{"formula": "Mn2Ga3", "sg": "P-3m1, trigonal", "case": "no spin", "xc": "DFT-PBEsol", "lattice constant a [Å]": 4.089, "lattice constant c [Å]": 4.900, "density [g/cm³]": 7.466, "mean distance to the nearest neighbour [Å]": 2.405}